CaNiRuGe2(100) surface (No. 119), 6.0 Å film | vdW-DF-C09 | density of states within about 0.2 eV of the Fermi level 0.707 states/eV per atom
D022 Pd3In, point defect Ag(In), 1 in 8 | PET-MAD-S 1.6 (machine-learned potential) | substitution energy 1.90 eV
β-niobium subcarbide (No. 162), point defect La(Nb), 1 in 18 | r2SCAN | substitution energy 3.57 eV
cubic magnesium dioxide, point defect Be(O), 3.12% Be | HSE06 | lattice constant a 4.870 Å | mean distance from the doped site to its nearest neighbour 1.379 Å | change in volume per atom 2.257 %
HfTiS2Se2 (No. 6) | r²SCAN+D3(BJ) | volume 22.2 Å³ per atom
GeSiCSn (Cm), Ga substituting for Si (site 3 of 3), 16.7% Ga | optPBE-vdW | density of states within about 0.4 eV of the Fermi level 0.138 states/eV per atom
VW (Imma) | r2SCAN | volume 14.6 Å³ per atom
Zr2Ga(11-20) surface (No. 194), 9.6 Å film | r²SCAN+rVV10 | work function 4.07 eV
HfPt4Ni3 (No. 12) | PBEsol (remark: doubtful) | net spin moment of the cell 4.937 μB
Sr2FeMoO6 (I4/m) | r2SCAN | lattice constant a 5.558 Å | lattice constant c 7.933 Å | density 5.733 g/cm³ | mean distance to the nearest neighbour 2.086 Å | shortest distance between two atoms 1.938 Å [observed: a = 5.58, c = 7.9 Å (double perovskite), density 5714 kg/m³ (tetragonal double perovskite)]
LaCo2SiP(100) surface (No. 107), 3.9 Å film | PBEsol | density of states within about 0.2 eV of the Fermi level 0.563 states/eV per atom | largest spin moment on one atom 0.000 μB
Ba2Ir3AgSn4 (C222), Bi substituting for Sn (site 1 of 3), 1 in 12 | OFR2 (remark: doubtful: it includes the strain energy of another functional's geometry) | substitution energy 0.47 eV